| formula | symmetry | case | method | result |
|---|---|---|---|---|
| TaWS2Se2 | - | sheet | DFT (PBE) | density of states within about 0.2 eV of the Fermi energy 0.475 states/eV per atom |
| MnGa4 | Im-3m | - | DFT (PBEsol) | atomic volume 16.7 Å³/atom |
| ZrMnAuIn | P4mm | +1% biaxial strain in the (110) plane | DFT (PBE) | lattice constant a 3.466 Å; c 6.479 Å; theoretical density 9.772 g cm⁻³; ⟨d_NN⟩ 2.878 Å; shortest In–neighbor distance in the first coordination shell 2.927 Å; maximum distance from In to its first-shell neighbors 3.466 Å |
| BeZnO2 | P3m1 | -1.5% uniaxial strain along [1-100], other dimensions held | PBE0@PBE | computed bandgap energy 4.69 eV |